First-principles data

| Compound | Space group | System | Method | Remark | Result |
|---|---|---|---|---|---|
| (112̄0) KNCO surface | R3m, No. 160 | 6.2 Å film | HISS | - | E_vac − E_CBM 0.94 eV |
| CdZn4S2Se3 | Imm2 | (100) surface, 5.9 Å film | r2SCAN+D3(BJ)-ATM | - | E_vac − E_CBM 3.66 eV |
| Hf₆ZrNbN₈ | P3m1, No. 156 | C_N (site 7 of 8), 12.5% C | DFT (r2SCAN) | - | lattice constant a 3.133 Å; cell parameter along the c axis 21.81 Å; mean dopant-site bond length (CN = 6) 2.257 Å; relative change in volume per atom 1.080 % |
| Ba₂AgCuO₄ | P4/mmm, No. 123 | - | DFT (LDA) | - | elastic stiffness coefficient c33 160.8 GPa; elastic stiffness coefficient c44 56.10 GPa; max. Γ phonon freq. (computed cell) 506.2 cm⁻¹; isotropic Poisson ratio (VRH) 0.272; vL (polycrystal) 5.425 km s⁻¹; aggregate shear-wave velocity VS 3.038 km s⁻¹ |
| Cd₄ZnS₄Se | Imm2, No. 44 | - | Stillinger-Weber (force field) | - | mean atomic volume 24.2 Å³ per atom |
| W₂MoSeS₃Te₂ | Cm, No. 8 | - | rev-vdW-DF2 | - | me* 0.63 m_e |
| (100) Ti₄CO₅ surface | C2/m, No. 12 | 18.3 Å film | DFT (PBEsol) | - | γ_surf 0.74 J/m^2 |
| Cu2B2S3Se | C2 | As substituting for S (site 2 of 2), 1 in 12 | DFT (r2SCAN) | - | net spin magnetization integrated over the cell 1 Bohr magnetons; highest spin moment of any atom 0.145 Bohr magnetons |
| (101) AuAg₂S₂ surface | I4/mmm, No. 139 | 3.6 Å film | hybrid DFT (HSE06) | - | calculated band gap Eg 0.00 eV |
| Pt₃Ni₅GeSi₃ | Pm, No. 6 | Oᵢ⁰, 24-atom cell, from the pure elements | r2SCAN+rVV10 | - | E_form 0.80 eV |
| TiV₆Mo₅ | - | (010)-oriented film, about 13 Å thick ({110} on the underlying cubic axes), with W for the outermost V | DFT (LDA) | - | work function φ 4.81 eV |
| cubic Hf3N4 | I-43d | Bi substituting for Hf, 1 in 12 | DFT (r2SCAN) | - | lattice constant a 6.776 Å; mean dopant-site bond length (CN = 8) 2.449 Å; relative change in volume per atom 3.125 % |
| B2 VRu | Pm-3m | Ge substituting for V, 1 in 16 | DFT (r2SCAN) | doubtful | lattice constant a 2.995 Å; mean dopant-site bond length (CN = 8) 2.564 Å; relative change in volume per atom 0.862 % |
| (110) ZrPd₄Zn₅ surface | P4/mmm, No. 123 | 4.3 Å film | DFT (r2SCAN) | - | γ_surf 1.37 J/m^2 |
| (100) cristobalite-type germanium(IV) oxide surface | P4₁2₁2, No. 92 | 12.5 Å film | r2SCAN+rVV10 | - | IP 8.63 eV |
| L12 PtNi3 | Pm-3m | Na substituting for Ni, 1 in 24 | PBEsol+DMFT | - | largest paramagnetic-state d-shell local moment at long times 0.469 Bohr magnetons; maximum short-time (τ = 0) d-shell moment 1.064 Bohr magnetons |